DFT results

MgHgTe2 (space group R3m, #160)
functional: DFT-r2SCAN
electronic permittivity by r2SCAN: 8.54

CuPN2 (space group I-42d)
functional: DFT-r2SCAN
electronic permittivity by r2SCAN: 6.07

Ba2Y2O5 (space group Pbam, #55)
functional: DFT-r2SCAN
electronic permittivity by r2SCAN: 3.83

Cs3AgSe2 (space group R-3c, #167)
functional: DFT-r2SCAN
electronic permittivity by r2SCAN: 3.53